Formula; Case; Method; Remark; Result
free-standing HfO2 slab (parent phase: polar orthorhombic Pca21, orientation: (011), cation layers: 12); polar c axis, bare surfaces; r2SCAN+rVV10; "not checked against measurements; it may have no barrier to the lower form; only metastable"; "effective CN in cation plane 7, counted from the surface toward which the polarization points 6.5; effective CN in cation plane 8, counted from the surface toward which the polarization points 6.6; effective CN in cation plane 9, counted from the surface toward which the polarization points 6.4; effective CN in cation plane 10, counted from the surface toward which the polarization points 6.6; effective CN in cation plane 11, counted from the surface toward which the polarization points 6.3; effective CN in cation plane 12, counted from the surface toward which the polarization points 5.3"
M-phase (P21/c) Hf0.5Zr0.5O2 (-111) film with 8 layers of metal ions and vacuum on both sides; Hf and Zr ordered on alternating planes, unpassivated; r2SCAN+rVV10; not checked against measurements; "effective coordination number CN_eff for cation plane 7, starting from the termination with the higher vacuum level 6.8; effective coordination number CN_eff for cation plane 8, starting from the termination with the higher vacuum level 5.8"
free-standing ZrO2 slab (parent phase: polar orthorhombic Pca21, orientation: (101), cation layers: 8); polar axis along c, 3 O per surface replaced by 2 F each, per 37 Å² cell; r2SCAN+rVV10; "not checked against measurements; it may have no barrier to the lower form; only metastable"; "effective CN in cation plane 7, counted from the surface toward which the polarization points 6.5; effective CN in cation plane 8, counted from the surface toward which the polarization points 5.8"